r2SCAN predicts that Ca3SnH2 (Cmcm) has a density of 3.04 g/cm³, an energy above competing phases of -29 meV/atom and a cohesive energy of 3.11 eV/atom.
r2SCAN gives Mo5B6 (Cmmm, No. 65) a density of 8.35 g/cm³, an energy above competing phases of 41 meV/atom, a cohesive energy of 6.40 eV/atom and a states at Fermi level of 0.39 per eV per atom.